Simulation summary

According to ωB97M-V/SMD//B3LYP-D4, H3PO4 attack on Si(OH)3-OH in water with cleavage of the Si-O bond (extra explicit waters: 2, etchant: 1 M, mechanism: associative) (remark: this method missed its lab check) has a relative Gibbs energy of the post-reaction complex (25 °C, separated reactants as zero) of 8.6 kJ/mol.